DFT results

r2SCAN+SOC predicts that Sc6Si2C (Fm-3m) has a density of states within about 0.4 eV of the Fermi level of 0.887 states/eV per atom. PET-OMat-S (machine-learned potential) gives a substitutional cobalt impurity at the ruthenium site (Co_Ru) in Ta2RuNiSn2 (I-42d) (1 in 4) a substitution energy of -0.01 eV. SCAN+rVV10 gives V6Mo(11-20) surface (R-3) (5.6 Å film) a computed band gap of 0.00 eV. r2SCAN gives a substitutional nitrogen impurity at the carbon site (N_C) (site 4 of 8) in Nb3Si5C8 (P3m1) (4.17% N) a lattice constant a of 3.174 Å, a lattice constant c of 21.65 Å, a mean distance from the doped site to its 4 nearest neighbours of 1.950 Å and a change in volume per atom of -0.390 %. r2SCAN gives K2V2H3FCl4 (Fmmm) (remark: doubtful: it includes the strain energy of another functional's geometry) an energy of mixing from KVF2Cl2 and KVH2Cl2 in the P4/mmm structure of -10.63 meV/atom. BEEF-vdW predicts that a substitutional aluminum impurity at the tin site (Al_Sn) (site 2 of 4) in Au6CuInSn8 (P-3m1) (1 in 24) has a substitution energy of 0.00 eV. PBEsol gives the (001) surface of HfZrCu3 (Cmcm) (8.4 Å film) a surface energy of 2.08 J/m². WC predicts that a neutral hafnium vacancy (V_Hf) in HfZrAg (P4/nmm) (24-atom cell, from the pure elements) (remark: doubtful: it includes the strain energy of another functional's geometry) has a defect formation energy of 2.93 eV. HISS gives Sr9In3O2 (P-3m1) a density of states within about 0.4 eV of the Fermi level of 0.678 states/eV per atom. r2SCAN predicts that a thin (001)-oriented layer of HfNb2Ge (about 8 Å thick (on the ordered crystal's own axes), with Zr for the outermost Nb) has a computed band gap of 0.00 eV. PBEsol predicts that a neutral Ca vacancy (next to 12 Al and 4 Ca) in BaCa3Al8 (P3m1) (36-atom cell) has a density of states within about 0.4 eV of the Fermi level of 0.509 states/eV per atom. PBEsol predicts that a neutral copper vacancy (V_Cu) (site 3 of 3) in Pd4NiCu3 (P4/mmm) (32-atom cell, from the pure elements) has a defect formation energy of 1.40 eV. vdW-DF2 predicts that a substitutional rhenium impurity at the copper site (Re_Cu) in BaCu2O2 (I41/amd) (1 in 12) (remark: doubtful: it includes the strain energy of another functional's geometry) has a substitution energy of 2.86 eV. PET-OMat-S (machine-learned potential) gives Mg2CoCu3O6 (Pm) (remark: doubtful: the cell and its end members may not have kept one structure) an energy of mixing from MgCu2O3 and MgCo2O3 in the Pmmn structure of 20.69 meV/atom. PBEsol gives the (110) surface of TiPd2Zn3 (P4mm) (6.7 Å film) a density of states within about 0.2 eV of the Fermi level of 0.628 states/eV per atom and a largest spin moment on one atom of 0.000 μB. HSE06 gives RhCo8 (I4/mmm) a net moment of 1.80 μB per atom.